TaSn3S8 (C2/m), Cl substituting for S (site 3 of 4), 1 in 24
functional: r²SCAN+D3(BJ)
density of states within about 0.4 eV of the Fermi energy: 0.206 states/eV per atom

rhombohedral Sr2PtAl (R3m, no. 160), neutral aluminum vacancy (VAl), 28-atom simulation cell
functional: HISS
density of states within about 0.4 eV of the Fermi energy: 0.603 states/eV per atom

tetragonal Mg2ZrFeRh4 (P4/mmm, no. 123), tin substitutional on magnesium (SnMg) (site 1 of 2), sublattice concentration 1/8
functional: DFT (LDA)
density of states within about 0.4 eV of the Fermi energy: 0.530 states/eV per atom
spin polarisation near the Fermi level: -48.11 %
total spin magnetic moment of the cell: 16.81 Bohr magnetons
largest atomic spin magnetic moment: 3.160 Bohr magnetons

tetragonal Ti2Fe2RhPtAl2 (P-4m2, no. 115), tin substitutional on aluminum (SnAl), sublattice concentration 1/8
functional: DFT-PBEsol
density of states within about 0.4 eV of the Fermi energy: 0.524 states/eV per atom
spin polarisation near the Fermi level: 44.65 %
total spin magnetic moment of the cell: 4.959 Bohr magnetons
largest atomic spin magnetic moment: 1.039 Bohr magnetons